DFT results

formula, symmetry, case, functional, remark, result
SrCaAg6, Pmm2, -, PET-OMat-S (machine-learned potential), -, bulk modulus 36 GPa
MgCoZn12, C2/m, -, DFT-PBEsol, -, Debye temperature from elastic constants 335.9 K
Sr2Ca2Mg, I4/mmm, "(110) surface, 8.8 Å film", hybrid DFT (HSE06), -, vacuum work function 2.71 eV
LaRhSn, P-62m, "(10-10) surface, 6.4 Å film", r²SCAN+SOC, -, vacuum work function 2.45 eV
CaWO4, I41/amd, "Ta substituting for W, 1 in 6", DFT-PBEsol, -, total magnetization of the cell 1 μB; max. atomic spin moment m_s 0.187 μB
PoSe, P4/mmm, -, DFT-PBEsol, -, mean atomic volume 29.3 Å^3/atom
Ca3Ga2P4, C2/c, -, r²SCAN+D3(BJ), doubtful: it includes the strain energy of another functional's geometry, enthalpy of formation -1.06 eV per atom
Zr4Ti2Ge3, Amm2, -, SevenNet-l3i5 (machine-learned potential), -, enthalpy of formation -0.59 eV per atom
SrAg5Al7, Imm2, "Pd substituting for Ag (12-fold site), 10% Pd", r²SCAN+SOC, -, "near-Fermi-level density of states (DOS, window half-width ≈ 0.4 eV) 0.254 states/eV per atom"
SiSbSe3, -, "neutral Se-on-Si antisite in a sheet, 30-atom cell", DFT (r2SCAN), -, vertical distance between the top and bottom atoms 3.822 Å; mean outward displacement of first-shell atoms from the defect site 0.184 Å; largest displacement of a host atom 0.390 Å
AgCuSb, I4/mmm, "(001) surface plane, 12.6 Å film", MACE-MPA-0 (machine-learned potential), -, surface energy γ 0.33 J/m²
MgY3Pd2CuAl2, Amm2, -, PET-MAD-S 1.6 (machine-learned potential), -, enthalpy of formation -0.71 eV per atom
Pb8Te, -, "slab cut parallel to the (001) plane, about 10 Å thick, with Ge for the outermost Pb", DFT-PBEsol, -, vacuum work function 4.58 eV
SrRuP, P4/nmm, -, DFT-PBEsol, without LO-TO splitting, highest Γ-point phonon frequency 370 cm^-1
epsilon-FeSi, -, "Mo replacing Si, 1 in 16", r²SCAN+rVV10, -, total magnetization of the cell 14.04 μB; max. atomic spin moment m_s 1.798 μB
Cd4Zn3S4Se3, R3m, "neutral Zn self-interstitial, 42-atom cell, from the pure elements", DFT (r2SCAN), -, E_f 2.53 eV
Sc4SbTeS3, Cm, -, DFT (r2SCAN), -, avg. distance from Te to its 4 NNs 2.885 Å; avg. distance from S to its 4 NNs 2.626 Å
CoNi2Sb, P4/mmm, "Si replacing Sb, 1 in 8", DFT-PBEsol, -, substitution energy E_sub -1.11 eV
IrRu8, I4/mmm, -, DFT (r2SCAN), -, enthalpy of formation 0.08 eV per atom
LiC2HO2, P-1, "S substituting for O (site 2 of 2), 1 in 16", DD-r²SCANH, -, calculated largest energy gap near the Fermi level 4.996 eV; calculated HOMO-LUMO energy gap ΔE_HL 4.996 eV
Al2Ge2O7, P21/m, "Si replacing Ge (site 1 of 2), 1 in 8", hybrid DFT (HSE06), -, unit-cell edge length a 4.826 Å; b-axis lattice constant 6.887 Å; unit-cell edge length c 7.571 Å; average bond length at the dopant site (4 nearest neighbors) 1.651 Å; volumetric strain based on volume per atom -0.918 %
Ti2GaN, P63/mmc, "In substituting for Ti, 25% In", WC+SOC, -, "near-Fermi-level density of states (DOS, window half-width ≈ 0.4 eV) 0.409 states/eV per atom"
Ag6ZnGa, P4/mmm, -, r²SCAN+SOC, -, "near-Fermi-level density of states (DOS, window half-width ≈ 0.4 eV) 0.280 states/eV per atom"
Si11C, Pmm2, "Bi replacing Si (site 5 of 7), 1 in 44", hybrid DFT (HSE06), -, calculated HOMO-LUMO energy gap ΔE_HL 0.000 eV